Simulation summary

## Sc$_2$NiPtSb$_2$ in P$\bar{4}$m2
r2SCAN results
Hill shear modulus: 64.43 GPa
Young's modulus (Voigt–Reuss–Hill average): 163.4 GPa
largest normal-mode wavenumber at the simulation cell's Brillouin-zone center: 273.2 cm-1
mixing energy relative to ScPtSb and ScNiSb in the F$\bar{4}$3m structure: 14.39 meV atom⁻¹
ν$_{VRH}$: 0.268
polycrystalline longitudinal sound velocity: 5.020 km/s

## InAlO$_3$ in R3m
PET-OMAD-S (machine-learned potential) results
Hill shear modulus: 86.95 GPa
Young's modulus (Voigt–Reuss–Hill average): 226.6 GPa
elastic modulus C$_{11}$: 296.4 GPa
elastic modulus C$_{12}$: 154.8 GPa
elastic modulus C$_{13}$: 127.1 GPa
elastic modulus C$_{33}$: 313.1 GPa

## Ca$_2$CuO$_2$Cl in R$\bar{3}$m
PET-OMAD-S+D3(BJ) (machine-learned potential) results
Hill shear modulus: 31.04 GPa
Young's modulus (Voigt–Reuss–Hill average): 81.10 GPa
elastic modulus C$_{11}$: 113.5 GPa
elastic modulus C$_{12}$: 49.04 GPa
elastic modulus C$_{13}$: 46.08 GPa
elastic modulus C$_{33}$: 118.4 GPa

## KGeBi in R3m
PET-OMat-S (machine-learned potential) results
Hill shear modulus: 12.16 GPa
Young's modulus (Voigt–Reuss–Hill average): 30.57 GPa
elastic modulus C$_{11}$: 42.53 GPa
elastic modulus C$_{12}$: 14.85 GPa
elastic modulus C$_{13}$: 10.39 GPa
elastic modulus C$_{33}$: 34.23 GPa

## CaMgTl$_2$ in Fm$\bar{3}$m
PBEsol results
Hill shear modulus: 21.56 GPa
Young's modulus (Voigt–Reuss–Hill average): 54.85 GPa
elastic modulus C$_{11}$: 71.84 GPa
elastic modulus C$_{12}$: 24.22 GPa
elastic modulus C$_{44}$: 20.18 GPa
ν$_{VRH}$: 0.272

## ZnAlGaSe$_4$ in I$\bar{4}$
PET-OMAD-S (machine-learned potential) results
Hill shear modulus: 25.98 GPa
Young's modulus (Voigt–Reuss–Hill average): 64.33 GPa
elastic modulus C$_{11}$: 60.46 GPa
elastic modulus C$_{12}$: 27.04 GPa
elastic modulus C$_{13}$: 31.67 GPa
elastic modulus C$_{33}$: 68.14 GPa

## Hf$_3$NbC$_4$ in P4/mmm
PET-MAD-S 1.6 (machine-learned potential) results
Hill shear modulus: 176.3 GPa
Young's modulus (Voigt–Reuss–Hill average): 422.4 GPa
elastic modulus C$_{11}$: 465.3 GPa
elastic modulus C$_{12}$: 154.1 GPa
elastic modulus C$_{13}$: 79.61 GPa
elastic modulus C$_{33}$: 537.1 GPa

## ordered CsBr$_{0.75}$I$_{0.25}$ in Cmmm
PET-MAD-S 1.6 (machine-learned potential) results
Hill shear modulus: 5.21 GPa
Young's modulus (Voigt–Reuss–Hill average): 13.31 GPa
ν$_{VRH}$: 0.278
polycrystalline longitudinal sound velocity: 2.158 km/s
transverse wave speed c$_T$ in a polycrystalline solid: 1.197 km/s
Debye characteristic temperature from elastic data: 106.8 K

## MgPb$_4$S$_5$ in Immm
PET-OMAD-S (machine-learned potential) results
Hill shear modulus: 23.66 GPa
Young's modulus (Voigt–Reuss–Hill average): 62.06 GPa
ν$_{VRH}$: 0.311
polycrystalline longitudinal sound velocity: 3.519 km/s
transverse wave speed c$_T$ in a polycrystalline solid: 1.842 km/s
Debye characteristic temperature from elastic data: 212.3 K

## Mg$_2$VI$_6$ in P$\bar{3}$1m
rVV10 results
Hill shear modulus: 11.04 GPa
Young's modulus (Voigt–Reuss–Hill average): 28.17 GPa
elastic modulus C$_{11}$: 50.84 GPa
elastic modulus C$_{12}$: 15.02 GPa
elastic modulus C$_{13}$: 9.83 GPa
elastic modulus C$_{33}$: 27.31 GPa

## tetragonal KRb2CuO2 in I4/mmm
SOGGA results
Hill shear modulus: 11.37 GPa
Young's modulus (Voigt–Reuss–Hill average): 30.44 GPa
elastic modulus C$_{11}$: 55.36 GPa
elastic modulus C$_{12}$: 9.69 GPa
elastic modulus C$_{13}$: 17.11 GPa

## Rb$_4$AuBr$_3$ in Cmmm
PBEsol results
Hill shear modulus: 6.43 GPa
Young's modulus (Voigt–Reuss–Hill average): 16.58 GPa
largest normal-mode wavenumber at the simulation cell's Brillouin-zone center: 91.15 cm-1
ν$_{VRH}$: 0.289
polycrystalline longitudinal sound velocity: 2.325 km/s
transverse wave speed c$_T$ in a polycrystalline solid: 1.266 km/s

## NaRhS$_2$ in P$\bar{3}$m1
PET-OMat-S (machine-learned potential) results
Hill shear modulus: 34.32 GPa
Young's modulus (Voigt–Reuss–Hill average): 88.10 GPa
elastic modulus C$_{11}$: 143.1 GPa
elastic modulus C$_{12}$: 51.29 GPa
elastic modulus C$_{13}$: 37.45 GPa
elastic modulus C$_{33}$: 90.92 GPa

## ZnIn$_2$SnN$_4$ in I$\bar{4}$2m
LDA results
Hill shear modulus: 56.73 GPa
Young's modulus (Voigt–Reuss–Hill average): 150.4 GPa
elastic modulus C$_{11}$: 181.3 GPa
elastic modulus C$_{12}$: 123.3 GPa
elastic modulus C$_{13}$: 124.3 GPa
elastic modulus C$_{33}$: 190.6 GPa

## ordered LaAs$_{0.5}$Sb$_{0.5}$ in P4/mmm
PET-OMat-S (machine-learned potential) results
Hill shear modulus: 30.50 GPa
Young's modulus (Voigt–Reuss–Hill average): 77.17 GPa
elastic modulus C$_{11}$: 93.83 GPa
elastic modulus C$_{12}$: 53.26 GPa
elastic modulus C$_{13}$: 17.06 GPa
elastic modulus C$_{33}$: 130.9 GPa

## CsRbMg$_2$Bi$_2$ in P4mm
MACE-MPA-0 (machine-learned potential) results
Hill shear modulus: 10.58 GPa
Young's modulus (Voigt–Reuss–Hill average): 26.32 GPa
elastic modulus C$_{11}$: 42.79 GPa
elastic modulus C$_{12}$: 9.62 GPa
elastic modulus C$_{13}$: 9.82 GPa
elastic modulus C$_{33}$: 19.84 GPa

## zinc-blende MgSe in F-43m, at 1.5 GPa
PBEsol results
Hill shear modulus: 14.17 GPa
Young's modulus (Voigt–Reuss–Hill average): 39.10 GPa
elastic modulus C$_{11}$: 64.16 GPa
elastic modulus C$_{12}$: 49.21 GPa
elastic modulus C$_{44}$: 21.71 GPa

## ordered Mg$_2$Si$_{0.5}$Ge$_{0.5}$ in R$\bar{3}$m
PET-OMAD-S (machine-learned potential) results
Hill shear modulus: 38.58 GPa
Young's modulus (Voigt–Reuss–Hill average): 92.28 GPa
elastic modulus C$_{11}$: 102.1 GPa
elastic modulus C$_{12}$: 24.67 GPa
elastic modulus C$_{13}$: 25.08 GPa
elastic modulus C$_{33}$: 101.5 GPa

## Ba3SrHf2Se8 in C2
PBEsol results
Hill shear modulus: 11.19 GPa
Young's modulus (Voigt–Reuss–Hill average): 29.61 GPa
largest normal-mode wavenumber at the simulation cell's Brillouin-zone center: 245.3 cm-1
ν$_{VRH}$: 0.323
polycrystalline longitudinal sound velocity: 2.799 km/s
transverse wave speed c$_T$ in a polycrystalline solid: 1.431 km/s

## NaLiCu2S2 in Imm2
PET-OMat-S+D3(BJ) (machine-learned potential) results
Hill shear modulus: 31.25 GPa
Young's modulus (Voigt–Reuss–Hill average): 79.99 GPa
largest normal-mode wavenumber at the simulation cell's Brillouin-zone center: 373.0 cm-1
mixing energy relative to NaCuS and LiCuS in the P63/mmc structure: 20.44 meV atom⁻¹
ν$_{VRH}$: 0.280
polycrystalline longitudinal sound velocity: 5.043 km/s

## Ba$_2$AuO$_2$Br in R$\bar{3}$m
PBEsol results
Hill shear modulus: 13.89 GPa
Young's modulus (Voigt–Reuss–Hill average): 37.82 GPa
elastic modulus C$_{11}$: 70.68 GPa
elastic modulus C$_{12}$: 40.85 GPa
elastic modulus C$_{13}$: 30.93 GPa

## La$_2$Si$_2$Te in R$\bar{3}$m
PET-OMat-S (machine-learned potential) results
Hill shear modulus: 32.56 GPa
Young's modulus (Voigt–Reuss–Hill average): 83.23 GPa
elastic modulus C$_{11}$: 95.10 GPa
elastic modulus C$_{12}$: 41.62 GPa
elastic modulus C$_{13}$: 43.24 GPa
elastic modulus C$_{33}$: 118.8 GPa

## HfTiC in Pmn2$_1$
PET-OMat-S (machine-learned potential) results
Hill shear modulus: 107.8 GPa
Young's modulus (Voigt–Reuss–Hill average): 266.4 GPa
ν$_{VRH}$: 0.236
polycrystalline longitudinal sound velocity: 5.928 km/s
transverse wave speed c$_T$ in a polycrystalline solid: 3.483 km/s
Debye characteristic temperature from elastic data: 467.6 K

## In$_2$GaAl$_3$Sb$_6$ in P3m1
PET-OMat-S (machine-learned potential) results
Hill shear modulus: 23.09 GPa
Young's modulus (Voigt–Reuss–Hill average): 58.80 GPa
elastic modulus C$_{11}$: 76.12 GPa
elastic modulus C$_{12}$: 31.96 GPa
elastic modulus C$_{13}$: 20.02 GPa
elastic modulus C$_{33}$: 92.67 GPa